We ran SOGGA11 on a Se_{S} center in Mg₃CdS₄ [P-43m] (substituted fraction x = 1/16) and found that its substitution energy is 0.14 eV.